According to r2SCAN+rVV10, rhombohedral Tl3GeTe3 [R-3] has an E_f of -0.3 eV atom⁻¹. At the r2SCAN+rVV10 level, K2Pd3O4 [Fddd] shows an E_f of -0.9 eV atom⁻¹. According to r2SCAN, orthorhombic PtK2Te [Cmcm] has an E_f of -0.8 eV atom⁻¹. According to r2SCAN, monoclinic CuPtNiCo3 [C2] has an E_f of 0.0 eV atom⁻¹. At the r2SCAN+D4 level, tetragonal diantimony tritelluride [I4/m] shows an E_f of 0.0 eV atom⁻¹. As measured, Sb2Te3 (rhombohedral, R-3m) has a formation enthalpy of -56.5 kJ/mol, or -0.117 eV/atom (298 K). At the r2SCAN+rVV10 level, orthorhombic HgTlCl3 [Pnma] shows an E_f of -1.0 eV atom⁻¹. According to r2SCAN, trigonal anhydrous magnesium perchlorate [P-3] has an E_f of -0.5 eV atom⁻¹. As measured, Mg(ClO4)2 (P21/c) has a formation enthalpy of -0.53602 eV/atom (298 K). According to LAK, orthorhombic KCsP3 [Fmmm] has an E_f of -0.6 eV atom⁻¹.